At the r2SCAN meta-GGA level, neutral antisite Cu on the Au sublattice (site 1 of 2) in Au3Ba2Cu (space group No. 69) (supercell of 36 atoms) shows a density of states within about 0.4 eV of the Fermi level of 0.392 states/eV per atom.
At the r2SCAN meta-GGA level, a (001) slab of Cu4Y (space group No. 139) (8.9 Å thick film) shows a mean distance to the nearest neighbour of 2.449 Å, a distance between the film's outermost nuclei of 6.986 Å and a shortest distance between two atoms of 2.326 Å.
At the AK13 level, BiI6InRb2 (space group No. 146) shows a calculated widest gap near the Fermi level of 1.907 eV and a calculated gap between filled and empty levels of 1.907 eV.
According to HISS, a (001) slab of Al2Mo (space group No. 63) (11.0 Å thick film) (remark: doubtful: it includes the strain energy of another functional's geometry) has a surface energy of 2.59 J/m².
At the HSE06 hybrid DFT level, a (100) slab of Ba3PtSr2 (space group No. 71) (8.8 Å thick film) shows a work function of 2.42 eV.
At the HSE06 hybrid DFT level, a (010) slab of Ga2La3Rh4 (space group No. 12) (6.3 Å thick film) shows a density of states within about 0.2 eV of the Fermi level of 0.399 states/eV per atom.
At the HSE06 hybrid DFT level, a (010) slab of Sn2SrTe3 (space group No. 71) (9.6 Å thick film) shows a surface energy of 0.25 J/m².
At the r2SCAN meta-GGA level, AlAsGaSb (space group No. 160) shows an energy of formation of -0.35 eV per atom.
According to OFR2, a neutral Hf vacancy (7-fold site) in Hf5Sn4 (space group P63/mcm) (36-atom cell) has a density of states within about 0.4 eV of the Fermi level of 0.606 states/eV per atom.
At the r2SCAN meta-GGA level, the neutral C interstitial in Cd2Ge2Sr (space group No. 139) (supercell of 25 atoms) shows a largest shift of a host atom of 0.537 Å.
According to r²SCAN+rVV10, Ge-site Sb (5-fold site) in AlCu4Ge3Y2 (space group No. 21) (1 in every 9 substituted) has a density of states within about 0.4 eV of the Fermi level of 0.292 states/eV per atom.
According to r²SCAN+SOC, Pt-site Au in MoNi2Pt (space group No. 62) (1 in every 8 substituted) has a density of states within about 0.4 eV of the Fermi level of 0.746 states/eV per atom.
According to HSE06 hybrid DFT, a (10-11) slab of strontia (space group No. 194) (11.9 Å thick film) has a calculated band gap of 2.98 eV. In the lab, bulk SrO (Fm-3m) shows a band gap of 5.8 eV.
According to HSE06 hybrid DFT, a (100) slab of AlAs3BGa (space group No. 44) (7.5 Å thick film) has an ionization potential of 5.11 eV.
At the TM level, a neutral B interstitial in Ti3NbRu4 (space group P4/mmm) (32-atom cell) shows a density of states within about 0.4 eV of the Fermi level of 0.399 states/eV per atom.
According to HSE12+SOC, a (100) slab of Cu2YZn (space group No. 62) (3.4 Å thick film) has a work function of 3.65 eV.
According to PBEsol+D3(BJ), a neutral Si-site vacancy in stishovite (silicon dioxide) (space group No. 136) (supercell of 24 atoms, under oxygen-rich conditions) (remark: doubtful: it includes the strain energy of another functional's geometry) has a defect formation energy of 5.92 eV.
At the HSE06 hybrid DFT level, PdSbZr (space group No. 62) shows a density of states within about 0.4 eV of the Fermi level of 0.362 states/eV per atom.
At the GGA-PBEsol level, FeTa2O6 (space group C2/m) shows an energy of formation of -2.37 eV per atom.
At the WC level, Ag7Rh (space group No. 225) shows a density of states within about 0.4 eV of the Fermi level of 0.491 states/eV per atom.
According to optPBE-vdW, CaGaPt (space group No. 187) has a density of states within about 0.4 eV of the Fermi level of 0.553 states/eV per atom.
At the r2SCAN meta-GGA level, C4Nb2TaV (space group No. 166) shows a lattice constant a of 3.121 Å and a lattice constant c of 30.33 Å.
According to MS-PBEl, Ta-site Bi in CGaTa2 MAX phase (space group No. 194) (1 in every 16 substituted) has a density of states within about 0.4 eV of the Fermi level of 0.354 states/eV per atom.
At the r2SCAN meta-GGA level, a (110) slab of Ca2Sr5 (space group No. 12) (10.6 Å thick film) shows a density of states within about 0.2 eV of the Fermi level of 1.315 states/eV per atom.
At the HSE03 level, AsB5Bi2P2 (space group No. 1) shows a calculated band gap of 1.13 eV.
According to GGA-PBEsol, Zn-site B in orthorhombic zinc silicon nitride (space group No. 33) (1 in every 8 substituted) has a net spin moment of the cell of 0.926 μB and a largest spin moment on one atom of 0.065 μB.
According to r²SCAN+D3(BJ), the (110) surface of BeHgS2 (space group I-42d) (7.7 Å film) has an ionization potential of 6.35 eV.
At the r2SCAN meta-GGA level, the (100) surface of Nb4Pt (space group Fmmm) (5.2 Å film) shows a mean distance to the nearest neighbour of 2.650 Å, a distance between the film's outermost nuclei of 3.711 Å and a shortest distance between two atoms of 2.609 Å.
According to GGA-PBEsol, Br6KMgSb (space group No. 149) has an energy of formation of -1.31 eV per atom.
At the HSE06 hybrid DFT level, Os substituting for Ru in MgRu2Ge2 (space group I4/mmm) (1 in 10) (remark: doubtful: it includes the strain energy of another functional's geometry) shows a substitution energy of 0.89 eV.
According to GGA-PBEsol, O substituting for N in Ca4N2ClI (space group R-3m) (1 in 8) has a calculated widest gap near the Fermi level of 2.030 eV and a calculated gap between filled and empty levels of 0.000 eV.
According to DFT-LDA, a (110) slab of Pt4Rh (space group No. 87) (13.1 Å thick film) has a work function of 5.52 eV.